First-principles data

formula; case; method; remark; result
clean (0001) surface of the β polymorph of Si3N4; "band of the rock of CH2 bonded to C and N (mixed with the rock of CH3 bonded to C; 3 modes per cell) at the reacting site after the step Hf(NEtMe)4 → Hf(NEtMe)3* + NEtMe*, 1.5 nm² surface cell"; rev-vdW-DF2; "not checked against measurements; the product may have lower forms"; surface-normal component of the infrared intensity per cell 2.1 km/mol
otherwise H-passivated Si(001)-(2×1) surface; "band of the symmetric Si-Cl stretch of Cl bonded to Si (mixed with the symmetric Ge-Si stretch of Si bonded to two Cl and two Ge; one mode per cell) at the reacting site after the step SiCl2(g) → SiCl2* (at the two atoms of one dimer (bare Ge and bare Ge)), 2.4 nm² surface cell"; rev-vdW-DF2; "not checked against measurements; the product may have lower forms"; surface-normal component of the infrared intensity per cell 81 km/mol
amorphous SiO2 surface with 4.1 OH groups per nm²; band of the umbrella of CH3 bonded to N (2 modes per cell) at the reacting site after the step O-H* + SiMe3(NMe2) → O-SiMe2(NMe2)* + CH4, 1.5 nm² surface cell; r2SCAN+rVV10; "not checked against measurements; one small patch, and a learned potential made the glass; noisy force constants; the product may have lower forms"; surface-normal component of the infrared intensity per cell 1.0 km/mol
amorphous HfO2 surface with 6.7 OH groups per nm²; "band of the bend of OH bonded to Hf (mixed with the bend of OH bonded to two Hf; the lower in wavenumber of 2 such; one mode per cell), 1.2 nm² surface cell"; PBEsol; "not checked against measurements; one small patch, and a learned potential made the glass; rough, from few k-points"; IR band intensity per simulation cell (sum over both field directions parallel to the surface) 84 km/mol
AlN(0001), with OH on three in four of the top Al atoms and H2O on the rest; "band of the O-H stretch of hydrogen-bonded OH2 bonded to Al (the 2nd highest in wavenumber of 6 such; one mode per cell), 1.0 nm² cell"; r2SCAN+rVV10; "not checked against measurements; the slab has an unscreened polarization field; noisy force constants"; surface-normal component of the infrared intensity per cell 5.1 km/mol
hydroxyl-covered (0001) face of alpha-Al2O3 with 15.3 bridged OH groups/nm²; "band of the Al-O stretch of OH bonded to two Al (mixed with the motion of the slab's own bonds; one mode per cell) at the reacting site after the step O-H* + SiMe2(NMe2)2 → O-SiMe2(NMe2)* + HNMe2, 1.4 nm² surface cell"; PBEsol; "not checked against measurements; the product may have lower forms; less sure, as it couples to atoms that were held"; surface-normal component of the infrared intensity per cell 29 km/mol
hydroxylated m-ZrO2(-111) with 4.5 bridging OH/nm²; "band of the bend of OH bonded to Hf and Zr (the 2nd highest in wavenumber of 3 such; one mode per cell) at the reacting site after the step O-H* + HfCl4 → O-HfCl3* + HCl, 1.3 nm² surface cell"; PBEsol; "not checked against measurements; the product may have lower forms; less sure, as it couples to atoms that were held; rough, from few k-points"; IR band intensity per simulation cell (sum over both field directions parallel to the surface) 130 km/mol